Computed values

1. Zn$_9$O$_8$(OH)F (Pm, #6): HSE06+D3 calculated electronic band gap 2.70 eV
2. (001) Na$_2$LaInPb$_4$ surface (I4/mmm, #139): r²SCAN+rVV10 WF 2.17 eV
3. orthorhombic LiGaSe$_2$: r²SCAN+rVV10, without spin-orbit coupling, at 300 K electron DOS mass 0.30 m_0, density of states effective mass of holes m$_{dh}$ 1.09 m_0
4. Nb5Ge3 (I4/mcm), (411) surface: r2SCAN WF 4.04 eV